Computed values

rev-vdW-DF2 gives orpiment (arsenic trisulfide) (P2₁/c, no. 14) an E_f of -0.22 eV atom⁻¹. Experiment gives it a formation enthalpy of -88.7 kJ/mol (orpiment, single crystal, 298 K).

SCAN predicts that Pb3HgTe4 (P1) (remark: doubtful: it includes the strain energy of another functional's geometry) has an E_f of -0.29 eV atom⁻¹.

r2SCAN meta-GGA gives AlFeRu₂ (Fm3̄m, no. 225) (remark: not the ground state) an E_f of -0.38 eV atom⁻¹.

r2SCAN meta-GGA gives LaNaTl₂F₆ (I4/m, no. 87) an E_f of -3.04 eV atom⁻¹.

PET-OMat-S (machine-learned potential) predicts that a nanosheet of plutonium tribromide has an E_f of -1.76 eV atom⁻¹.

r2SCAN meta-GGA predicts that Hf₂NbSiC₄ (P3m1, no. 156) has an E_f of -0.23 eV atom⁻¹.

DFT-LDA gives V₂Se₃ (R3̄, no. 148) (remark: doubtful: it includes the strain energy of another functional's geometry) an E_f of -0.73 eV atom⁻¹.

TM gives GaPt₂S₃ (Cm, no. 8) (remark: doubtful: it includes the strain energy of another functional's geometry) an E_f of -0.30 eV atom⁻¹.

BEEF-vdW gives BiSnAu₂ (P3m1, no. 156) an E_f of -0.07 eV atom⁻¹.

DFT (PBEsol) gives NiZn₂Li₃Na₃O₆ (P31m, no. 157) an E_f of -1.44 eV atom⁻¹.

SOGGA11 gives GaAl₅NP₃As₂ (Pm, no. 6) an E_f of -0.59 eV atom⁻¹.

HSE06 hybrid DFT predicts that CuAg (P4/mmm, no. 123) (remark: doubtful: it includes the strain energy of another functional's geometry) has an E_f of 0.09 eV atom⁻¹.

HSE06 hybrid DFT gives In₂ZnRh₄Fe (P4/mmm, no. 123) (remark: doubtful: it includes the strain energy of another functional's geometry) an E_f of -0.63 eV atom⁻¹.

DFT-LDA predicts that In₄Au₃Ni₅ (P3m1, no. 156) (remark: doubtful: it includes the strain energy of another functional's geometry) has an E_f of 0.04 eV atom⁻¹.

r²SCAN+rVV10 gives Al₂Ir₂FeMnHf₂ (P4̄m2, no. 115) (remark: doubtful) an E_f of -0.69 eV atom⁻¹.

MS2 predicts that B11 AuTi (remark: doubtful: it includes the strain energy of another functional's geometry) has an E_f of -0.48 eV atom⁻¹.

SevenNet-0 (machine-learned potential) gives Zr₂Y₂S₇ (Fd3̄m, no. 227) an E_f of -1.67 eV atom⁻¹.

DFT (PBEsol) gives NaBiW2O8 (C2/m) an E_f of -2.06 eV atom⁻¹.

PET-OMAD-S (machine-learned potential) gives AgZnSeH (R-3m) an E_f of -0.01 eV atom⁻¹.

AM05 gives V₂Mo₃TiN₆ (P3m1, no. 156) (remark: doubtful: it includes the strain energy of another functional's geometry) an E_f of -1.13 eV atom⁻¹.

HSE06 hybrid DFT predicts that Nb₃TiB₂Sn₂ (P3m1, no. 156) has an E_f of -0.57 eV atom⁻¹.

DFT (PBEsol) predicts that GeRuSi (Pnma, no. 62) has an E_f of -0.33 eV atom⁻¹.

PET-OMat-S (machine-learned potential) gives Co₂Cd₂RbKCl₁₂ (C2, no. 5) an E_f of -1.25 eV atom⁻¹.

SevenNet-l3i5 (machine-learned potential) predicts that In6AlAs6Bi (R3m) has an E_f of -0.18 eV atom⁻¹.